* Ir(111) with a quarter monolayer of O adsorbed at fcc hollows in a (2×2) pattern, surface Ir atom (bonded to 9 Ir, and to Cl of the adsorbate; 1.2 Å below the adsorbate-free surface's top heavy atom) beside intact adsorbed GeCl4, coverage 0.98 per nm²: r²SCAN ΔSCF on r²SCAN+rVV10 geometries (remark: its lab check passed, but had no case like this; at best metastable, as a reacted form is lower) Ir 4f7/2 binding energy (referenced to the Fermi level, calibrated to one measured line) 60.47 eV, Ir 4f7/2 core-level shift with respect to the substrate line -0.34 eV, initial-state contribution to the substrate-referenced iridium 4f7/2 binding-energy shift -0.41 eV, Ir 4f7/2 final-state shift vs. the substrate line 0.07 eV